{"compound": "BiSbSSeTe", "space_group": "C2/m", "method": "HSE06+D3(BJ)", "remark": "doubtful: it includes the strain energy of another functional's geometry", "energy of mixing from Sb2SSeTe and Bi2SSeTe in the C2/m structure [meV/atom]": -8.656}
{"compound": "Bi₃SbS₂Se₂Te₂", "space_group": "Cm", "method": "HSE06+D3(BJ)", "remark": "doubtful: it includes the strain energy of another functional's geometry", "energy of mixing from Sb2SSeTe and Bi2SSeTe in the C2/m structure [meV/atom]": -3.999}